Computed values

According to r²SCAN, the vacancy-Mg pair (Va_O–Mg_Hf) in ZrHfO₄ [Pc, no. 7] (O site, 2 Hf + 2 Zr neighbours at a mean 2.19 Å, net moment 1 μB at charge -1 and 0 μB at charge -2, metastable form at charge -1) (remark: such barriers missed their lab check, and real ones can be far lower) has a classical barrier for electron capture at charge state -1 (configuration-coordinate diagram) of 0.00 eV and a Marcus activation energy for electron capture by the defect in charge state -1 of 0.00 eV.
At the CCSD(T)//ωB97X-D3(BJ) level, the gas-phase dissociative ionization e⁻ + Co(NMe2)2 → Co(NMe2) + NMe2⁺ (rearranged) + 2 e⁻ (remark: not checked against measurements; a ground state's spin is unsure) shows an Eth (thermochemical, 0 K) of 8.88 eV.
At the r²SCAN level, an O atom (bonded to 2 Ga and 1 Zn; 2.88 Å from the defect) at an O vacancy with one H 2.2 Å away (charge -1; as H on metal; the missing O was bonded to 4 In; the metals nearest to the vacant site are In at 1.8 Å, In at 2.0 Å, In at 2.4 Å, In at 2.6 Å and In at 3.7 Å) in a-InGaZnO (In:Ga:Zn = 3:1:1) (remark: such values missed their lab check; a learned potential made the glass; it may ionize in a larger cell; metals trap two of the electrons, and in HSE06 such forms are almost never as stable as charge +1) shows a ¹⁷O quadrupolar coupling constant C_Q of 4.20 MHz and an electric field gradient asymmetry parameter of 0.53.
According to r²SCAN, Ag migration by the vacancy mechanism in MoP [P-6m2] (on P's site, paired with a vacancy of P) has a silver Bader net charge in the minimum-energy state of -0.43 e, a m_Ag, lowest-energy state of 0 μB, a ground-state relaxation volume of 1.3 Å3, a shortest Ag-Mo distance in the lowest-energy state of 2.60 Å and a shortest Ag-P distance in the lowest-energy state of 3.09 Å.